Relaxed structures from a DFT study of SiC (F-43m); in tension along [210]

They can include metastable forms, forms that only their symmetry keeps from distorting, and reference structures, such as a clean host or a free molecule. Many lattices were held, and may come from another functional.

The crystal (SiC), relaxed in r2SCAN with its tensile strain held at 1% and its other strains free:
{"group": "C2", "cell": {"a": 4.356, "b": 4.341, "c": 3.084, "beta": 134.56}, "sites": [["C", "2b", 0, 0.7497, 0.5], ["Si", "2a", 0, 0.0003, 0]]}

The crystal (SiC), relaxed in r2SCAN with its tensile strain held at 2.5% and its other strains free:
{"group": "C2", "cell": {"a": 4.36, "b": 4.323, "c": 3.09, "beta": 133.91}, "sites": [["C", "2b", 0, 0.7493, 0.5], ["Si", "2a", 0, 0.0007, 0]]}

The crystal (SiC), relaxed in r2SCAN with its tensile strain held at 5% and its other strains free:
{"group": "C2", "cell": {"a": 4.373, "b": 4.29, "c": 3.1, "beta": 132.86}, "sites": [["C", "2b", 0, 0.7487, 0.5], ["Si", "2a", 0, 0.0013, 0]]}

The crystal (SiC), relaxed in r2SCAN with its tensile strain held at 7.5% and its other strains free:
{"group": "C2", "cell": {"a": 4.395, "b": 4.26, "c": 3.109, "beta": 131.88}, "sites": [["C", "2a", 0, 0.7482, 0], ["Si", "2b", 0, 0.0018, 0.5]]}

The crystal (SiC), relaxed in r2SCAN with its tensile strain held at 10% and its other strains free:
{"group": "C2", "cell": {"a": 4.425, "b": 4.226, "c": 3.117, "beta": 130.95}, "sites": [["C", "2b", 0, 0.7478, 0.5], ["Si", "2a", 0, 0.0022, 0]]}

The crystal (SiC), relaxed in r2SCAN with its tensile strain held at 12.5% and its other strains free:
{"group": "C2", "cell": {"a": 4.463, "b": 4.191, "c": 3.124, "beta": 130.07}, "sites": [["C", "2b", 0, 0.7476, 0.5], ["Si", "2a", 0, 0.0024, 0]]}

The crystal (SiC), relaxed in r2SCAN with its tensile strain held at 15% and its other strains free:
{"group": "C2", "cell": {"a": 4.507, "b": 4.154, "c": 3.131, "beta": 129.25}, "sites": [["C", "2b", 0, 0.7475, 0.5], ["Si", "2a", 0, 0.0025, 0]]}

The crystal (SiC), relaxed in r2SCAN with its tensile strain held at 17.5% and its other strains free:
{"group": "C2", "cell": {"a": 4.559, "b": 4.115, "c": 3.136, "beta": 128.48}, "sites": [["C", "2b", 0, 0.7475, 0.5], ["Si", "2a", 0, 0.0025, 0]]}

The crystal (SiC), relaxed in r2SCAN with its tensile strain held at 20% and its other strains free:
{"group": "C2", "cell": {"a": 4.615, "b": 4.073, "c": 3.14, "beta": 127.75}, "sites": [["C", "2b", 0, 0.7476, 0.5], ["Si", "2a", 0, 0.0024, 0]]}

The crystal (SiC), relaxed in r2SCAN with its tensile strain held at 22.5% and its other strains free:
{"group": "C2", "cell": {"a": 4.676, "b": 4.028, "c": 3.143, "beta": 127.05}, "sites": [["C", "2b", 0, 0.7476, 0.5], ["Si", "2a", 0, 0.0024, 0]]}

The crystal (SiC), relaxed in r2SCAN with its tensile strain held at 25% and its other strains free:
{"group": "C2", "cell": {"a": 4.74, "b": 3.975, "c": 3.142, "beta": 126.38}, "sites": [["C", "2a", 0, 0.7474, 0], ["Si", "2b", 0, 0.0026, 0.5]]}

The crystal (SiC), relaxed in r2SCAN with its tensile strain held at 30% and its other strains free:
{"group": "C2", "cell": {"a": 4.875, "b": 3.858, "c": 3.139, "beta": 125.12}, "sites": [["C", "2b", 0, 0.746, 0.5], ["Si", "2a", 0, 0.004, 0]]}

The crystal (SiC), relaxed in r2SCAN with its tensile strain held at 32.5% and its other strains free:
{"group": "C2", "cell": {"a": 4.942, "b": 3.804, "c": 3.135, "beta": 124.5}, "sites": [["C", "2b", 0, 0.7451, 0.5], ["Si", "2a", 0, 0.0049, 0]]}

The crystal (SiC), relaxed in r2SCAN with its tensile strain held at 35% and its other strains free:
{"group": "C2", "cell": {"a": 5.008, "b": 3.755, "c": 3.132, "beta": 123.88}, "sites": [["C", "2b", 0, 0.7444, 0.5], ["Si", "2a", 0, 0.0056, 0]]}

The crystal (SiC), relaxed in r2SCAN with its tensile strain held at 27.5% and its other strains free:
{"group": "C2", "cell": {"a": 4.806, "b": 3.92, "c": 3.142, "beta": 125.74}, "sites": [["C", "2a", 0, 0.7467, 0], ["Si", "2b", 0, 0.0033, 0.5]]}

The crystal (SiC), relaxed in PBEsol with its tensile strain held at 1% and its other strains free:
{"group": "C2", "cell": {"a": 4.359, "b": 4.345, "c": 3.087, "beta": 134.54}, "sites": [["C", "2b", 0, 0.7497, 0.5], ["Si", "2a", 0, 0.0003, 0]]}

The crystal (SiC), relaxed in PBEsol with its tensile strain held at 2.5% and its other strains free:
{"group": "C2", "cell": {"a": 4.363, "b": 4.325, "c": 3.093, "beta": 133.89}, "sites": [["C", "2a", 0, 0.7492, 0], ["Si", "2b", 0, 0.0008, 0.5]]}

The crystal (SiC), relaxed in PBEsol with its tensile strain held at 5% and its other strains free:
{"group": "C2", "cell": {"a": 4.375, "b": 4.291, "c": 3.102, "beta": 132.84}, "sites": [["C", "2a", 0, 0.7484, 0], ["Si", "2b", 0, 0.0016, 0.5]]}

The crystal (SiC), relaxed in PBEsol with its tensile strain held at 7.5% and its other strains free:
{"group": "C2", "cell": {"a": 4.397, "b": 4.252, "c": 3.111, "beta": 131.86}, "sites": [["C", "2b", 0, 0.7477, 0.5], ["Si", "2a", 0, 0.0023, 0]]}

The crystal (SiC), relaxed in PBEsol with its tensile strain held at 10% and its other strains free:
{"group": "C2", "cell": {"a": 4.426, "b": 4.216, "c": 3.12, "beta": 130.92}, "sites": [["C", "2b", 0, 0.7472, 0.5], ["Si", "2a", 0, 0.0028, 0]]}

The crystal (SiC), relaxed in PBEsol with its tensile strain held at 12.5% and its other strains free:
{"group": "C2", "cell": {"a": 4.468, "b": 4.171, "c": 3.127, "beta": 130.07}, "sites": [["C", "2a", 0, 0.7466, 0], ["Si", "2b", 0, 0.0034, 0.5]]}

The crystal (SiC), relaxed in PBEsol with its tensile strain held at 15% and its other strains free:
{"group": "C2", "cell": {"a": 4.511, "b": 4.13, "c": 3.136, "beta": 129.25}, "sites": [["C", "2a", 0, 0.7463, 0], ["Si", "2b", 0, 0.0037, 0.5]]}

The crystal (SiC), relaxed in PBEsol with its tensile strain held at 17.5% and its other strains free:
{"group": "C2", "cell": {"a": 4.572, "b": 4.072, "c": 3.139, "beta": 128.54}, "sites": [["C", "2b", 0, 0.7457, 0.5], ["Si", "2a", 0, 0.0043, 0]]}

The crystal (SiC), relaxed in PBEsol with its tensile strain held at 20% and its other strains free:
{"group": "C2", "cell": {"a": 4.626, "b": 4.011, "c": 3.145, "beta": 127.8}, "sites": [["C", "2a", 0, 0.7451, 0], ["Si", "2b", 0, 0.0049, 0.5]]}

The crystal (SiC), relaxed in PBEsol with its tensile strain held at 22.5% and its other strains free:
{"group": "C2", "cell": {"a": 4.7, "b": 3.937, "c": 3.144, "beta": 127.19}, "sites": [["C", "2b", 0, 0.7439, 0.5], ["Si", "2a", 0, 0.0061, 0]]}

The crystal (SiC), relaxed in PBEsol with its tensile strain held at 25% and its other strains free:
{"group": "C2", "cell": {"a": 4.757, "b": 3.859, "c": 3.143, "beta": 126.46}, "sites": [["C", "2b", 0, 0.7425, 0.5], ["Si", "2a", 0, 0.0075, 0]]}

The crystal (SiC), relaxed in PBEsol with its tensile strain held at 27.5% and its other strains free:
{"group": "C2", "cell": {"a": 4.826, "b": 3.784, "c": 3.138, "beta": 125.82}, "sites": [["C", "2a", 0, 0.7403, 0], ["Si", "2b", 0, 0.0097, 0.5]]}

The crystal (SiC), relaxed in PBEsol with its tensile strain held at 32.5% and its other strains free:
{"group": "C2", "cell": {"a": 4.966, "b": 3.626, "c": 3.126, "beta": 124.58}, "sites": [["C", "2b", 0, 0.7353, 0.5], ["Si", "2a", 0, 0.0147, 0]]}

The crystal (SiC), relaxed in PBEsol with its tensile strain held at 35% and its other strains free:
{"group": "C2", "cell": {"a": 5.032, "b": 3.534, "c": 3.118, "beta": 123.95}, "sites": [["C", "2a", 0, 0.7321, 0], ["Si", "2b", 0, 0.0179, 0.5]]}

The crystal (SiC), relaxed in PBEsol with its tensile strain held at 30% and its other strains free:
{"group": "C2", "cell": {"a": 4.897, "b": 3.711, "c": 3.134, "beta": 125.21}, "sites": [["C", "2b", 0, 0.7383, 0.5], ["Si", "2a", 0, 0.0117, 0]]}

The crystal (SiC), relaxed in RPBE with its tensile strain held at 1% and its other strains free:
{"group": "C2", "cell": {"a": 4.399, "b": 4.386, "c": 3.114, "beta": 134.55}, "sites": [["C", "2b", 0, 0.7497, 0.5], ["Si", "2a", 0, 0.0003, 0]]}

The crystal (SiC), relaxed in RPBE with its tensile strain held at 2.5% and its other strains free:
{"group": "C2", "cell": {"a": 4.404, "b": 4.367, "c": 3.121, "beta": 133.9}, "sites": [["C", "2a", 0, 0.7493, 0], ["Si", "2b", 0, 0.0007, 0.5]]}

The crystal (SiC), relaxed in RPBE with its tensile strain held at 5% and its other strains free:
{"group": "C2", "cell": {"a": 4.418, "b": 4.336, "c": 3.13, "beta": 132.86}, "sites": [["C", "2b", 0, 0.7487, 0.5], ["Si", "2a", 0, 0.0013, 0]]}

The crystal (SiC), relaxed in RPBE with its tensile strain held at 7.5% and its other strains free:
{"group": "C2", "cell": {"a": 4.439, "b": 4.302, "c": 3.139, "beta": 131.87}, "sites": [["C", "2b", 0, 0.7481, 0.5], ["Si", "2a", 0, 0.0019, 0]]}

The crystal (SiC), relaxed in RPBE with its tensile strain held at 10% and its other strains free:
{"group": "C2", "cell": {"a": 4.469, "b": 4.269, "c": 3.147, "beta": 130.94}, "sites": [["C", "2a", 0, 0.7477, 0], ["Si", "2b", 0, 0.0023, 0.5]]}

The crystal (SiC), relaxed in RPBE with its tensile strain held at 12.5% and its other strains free:
{"group": "C2", "cell": {"a": 4.507, "b": 4.234, "c": 3.154, "beta": 130.06}, "sites": [["C", "2b", 0, 0.7475, 0.5], ["Si", "2a", 0, 0.0025, 0]]}

The crystal (SiC), relaxed in RPBE with its tensile strain held at 15% and its other strains free:
{"group": "C2", "cell": {"a": 4.552, "b": 4.197, "c": 3.16, "beta": 129.23}, "sites": [["C", "2b", 0, 0.7474, 0.5], ["Si", "2a", 0, 0.0026, 0]]}

The crystal (SiC), relaxed in RPBE with its tensile strain held at 17.5% and its other strains free:
{"group": "C2", "cell": {"a": 4.604, "b": 4.158, "c": 3.165, "beta": 128.45}, "sites": [["C", "2b", 0, 0.7473, 0.5], ["Si", "2a", 0, 0.0027, 0]]}

The crystal (SiC), relaxed in RPBE with its tensile strain held at 20% and its other strains free:
{"group": "C2", "cell": {"a": 4.661, "b": 4.113, "c": 3.169, "beta": 127.72}, "sites": [["C", "2b", 0, 0.7473, 0.5], ["Si", "2a", 0, 0.0027, 0]]}

The crystal (SiC), relaxed in RPBE with its tensile strain held at 22.5% and its other strains free:
{"group": "C2", "cell": {"a": 4.723, "b": 4.062, "c": 3.17, "beta": 127.03}, "sites": [["C", "2b", 0, 0.7471, 0.5], ["Si", "2a", 0, 0.0029, 0]]}

The crystal (SiC), relaxed in RPBE with its tensile strain held at 25% and its other strains free:
{"group": "C2", "cell": {"a": 4.789, "b": 4.002, "c": 3.169, "beta": 126.36}, "sites": [["C", "2a", 0, 0.7465, 0], ["Si", "2b", 0, 0.0035, 0.5]]}

The crystal (SiC), relaxed in RPBE with its tensile strain held at 30% and its other strains free:
{"group": "C2", "cell": {"a": 4.924, "b": 3.873, "c": 3.164, "beta": 125.08}, "sites": [["C", "2b", 0, 0.7444, 0.5], ["Si", "2a", 0, 0.0056, 0]]}

The crystal (SiC), relaxed in RPBE with its tensile strain held at 32.5% and its other strains free:
{"group": "C2", "cell": {"a": 4.991, "b": 3.814, "c": 3.16, "beta": 124.45}, "sites": [["C", "2b", 0, 0.7431, 0.5], ["Si", "2a", 0, 0.0069, 0]]}

The crystal (SiC), relaxed in RPBE with its tensile strain held at 35% and its other strains free:
{"group": "C2", "cell": {"a": 5.056, "b": 3.753, "c": 3.157, "beta": 123.82}, "sites": [["C", "2b", 0, 0.742, 0.5], ["Si", "2a", 0, 0.008, 0]]}

The crystal (SiC), relaxed in RPBE with its tensile strain held at 27.5% and its other strains free:
{"group": "C2", "cell": {"a": 4.855, "b": 3.943, "c": 3.168, "beta": 125.71}, "sites": [["C", "2a", 0, 0.7456, 0], ["Si", "2b", 0, 0.0044, 0.5]]}
